Formula	Space group	Case	Method	Heat of formation [eV atom⁻¹]
Si1 Sn1	Cm	-	DFT (PBEsol)	0.1
BiSbI6	-	sheet	PET-OMAD-S+D3(BJ) (machine-learned potential)	-0.6